- SiCl$_{3}$F adsorbed at the Si-terminated (011) face of MnP-structured RhSi, with axes b < a < c: rev-vdW-DF2 (remark: this method missed its lab check) adsorption energy ΔE$_{ads}$ (exothermic negative) -0.42 eV, E$_{form}$ using HF, SiH$_{4}$, HCl and H$_{2}$ gases as references -4.06 eV
- H$_{2}$S adsorbed on OH-terminated amorphous Al$_{2}$O$_{3}$ (7.2 OH nm⁻²), molecular adsorption, coverage 0.90 nm⁻²: r2SCAN+rVV10 (remark: not checked against measurements; one small patch, and a learned potential made the glass; the surface is metastable, as it has a lower form) adsorbate binding energy E$_{b}$ (more negative = stronger binding) -0.62 eV
- cyclo-C(CHCH$_{3}$)CHCHCHCH adsorbed on Rh(211): rev-vdW-DF2 (remark: this method missed its lab check) adsorption energy ΔE$_{ads}$ (exothermic negative) -3.67 eV, formation energy (reference species: CH$_{4}$(g), H$_{2}$(g)) 4.60 eV
- Ru(EtCp)(dmpd) adsorbed on Ru(0001) precovered with 0.6 (EtCp) per nm², 1.59 nm² cell, dmpd: 2,4-dimethylpentadienyl: optB88-vdW//rev-vdW-DF2 (remark: the same calculation in rev-vdW-DF2 missed its lab check on clean surfaces) adsorption energy ΔE$_{ads}$ (exothermic negative) -1.34 eV, change in adsorption energy relative to the clean surface (positive = weaker binding) 0.15 eV